Simulation summary

At the HSE level, a sheet of GeI2 (R-3m) (2 layers) shows an ionization energy of 6.2 eV.
At the r2SCAN+D3(BJ) level, an isolated sheet of monoclinic Mg₂NiBr₆ (C2/m) (2-layer) shows an ionization energy of 7.0 eV.